Calculated properties

formula  case  method  remark  shortest Mn-Si distance from the solute [Å]  shortest Mn-Ta distance from the solute [Å]  shortest Mn-Ti distance from the solute [Å]  Bader charge of the Mn solute [e]  Hirshfeld magnetic moment of the Mn solute [μB]  Voronoi volume of the Mn solute [Å³]
Mn substituting for Ti at the coincidence interface of C54 TiSi2(001) with Ta-terminated WC-type TaN(0001)  most stable site, one solute atom per 1.38 nm², matched at 7:19 surface cells, rotated by 4.2°, TaN strained by -1.2% and -1.8%, with a the shortest axis and c the longest  r2SCAN  an idealized interface, with no sites tried inside the TaN; the host has moments that may be an artifact  2.37  2.70  3.04  0.12  2.31  14.1